Q: What does r2SCAN give for a substitutional P at a Si dangling-bond site with two C and one N back bonds near the nitrided SiO2/4H-SiC(11-20) interface (0.7 Å into the 4H-SiC from interface 1) (remark: one site in one model; one charge is only metastable; the same calculation in HSE06 missed its lab check)?
A: The (+2/+1) charge transition level above the VBM of 4H-SiC is -0.54 eV, the (0/-1) charge transition level above the VBM of 4H-SiC is 3.60 eV, the (0/-2) charge transition level above the VBM of 4H-SiC is 3.43 eV and the (-1/-2) charge transition level above the VBM of 4H-SiC is 3.25 eV.